Computed values

We ran TASK on orthorhombic BaPdS₂ (Cmcm) (remark: doubtful) and found that its harmonic average of the effective mass of holes over crystal directions is 1.281 m₀. We ran DFT-LDA on orthorhombic AlCsSe₂ (Immm) (8 GPa) and found that its calculated Eg is 1.84 eV. We ran vdW-DF on monoclinic Ag₃Ga₂InSe₆ (C2/m) and found that its electronic DOS in a window of about ±0.4 eV centered on the Fermi energy is 0.334 states/eV per atom. When tetragonal CdCrGa₂Rh₄ (P4/mmm) is calculated with MS-PBEl, the largest atomic spin magnetic moment is 2.677 μ_B. When rhombohedral As₂CdRb₄ (R3̄m) is calculated with LAK, the me* is 0.26 m₀. We ran HSE06+D3(BJ) on orthorhombic Br₄CN₂S₃ (Pna2₁) (1 GPa) and found that its volume is 21.8 Å^3/atom. When monoclinic BaCaO₇V₂ (C2) is calculated with PET-OMAD-S (machine-learned potential), the volume is 16.1 Å^3/atom. When hexagonal Co₃FeNi₃ (P6₃/m) (biaxial ε∥ = -2.4%, (0001) plane) is calculated with DFT (PBEsol), the volume is 10.1 Å^3/atom.